AgInP$_{2}$Se$_{6}$ in P$\bar{3}$1c
functional: LC-ωPBE
calculated width of the largest electronic gap close to E$_{F}$: 6.050 eV
calculated occupied-unoccupied gap: 6.050 eV

Pd2AuZn in Fm-3m, (110) surface, 11.0 Å film
functional: r2SCAN+SOC
surface formation energy: 1.28 J/m^2